First-principles data

Crystal	Space group	Method	Volume [Å³ per atom]
Cu2CrO4	Fd-3m	r2SCAN+U	10
ZrFe4Ge2	Pnnm	r2SCAN meta-GGA	14
Tl2PdI2Cl2	Pmm2	r2SCAN+rVV10	34
EuNi2P4	Fddd	r2SCAN meta-GGA	16